First-principles data

compound & space group & case & theory & energy of formation [eV] \\
\hline
In2N3Sc & Cmc21 & neutral Va_N center (site 1 of 3), 24-atom cell, chemical potentials of the pure elements & PET-OMat-S (machine-learned potential) & 1.92 \\
calcite-type GaBO3 & R-3c & neutral B-on-Ga antisite, 40-atom cell, from the pure elements & r²SCAN & 1.82 \\